Calculated properties

According to r2SCAN, an O vacancy holding one H in amorphous In-Hf-Zn oxide (In:Hf:Zn = 3:1:2) (charge +1, with H bonded to Hf at 1.96 Å, Hf at 2.00 Å, and 2.43 Å from the nearest O) (remark: a learned potential made the glass; this method's wavenumbers just missed their lab check) has a frequency of the highest harmonic H mode of 1734 1/cm and a Bader charge of H of -0.63 e.
At the r2SCAN level, H interstitial in amorphous In-Sn-O (In:Sn = 5:1) (one H–Sn bond (1.76 Å) and one H–In bond (2.23 Å), first O neighbour of H at 2.32 Å, defect in the -1 charge state) (remark: a learned potential made the glass; this method's wavenumbers just missed their lab check) shows a frequency of the highest harmonic H mode of 1761 1/cm and a Bader charge of H of -0.43 e.
At the r2SCAN level, H interstitial in amorphous In-Sn-O (In:Sn = 1:1) (one H–Sn bond (1.83 Å) and one H–In bond (2.05 Å), first O neighbour of H at 2.57 Å, defect in the -1 charge state) (remark: a learned potential made the glass; this method's wavenumbers just missed their lab check) shows a frequency of the highest harmonic H mode of 1568 1/cm and a Bader charge of H of -0.44 e.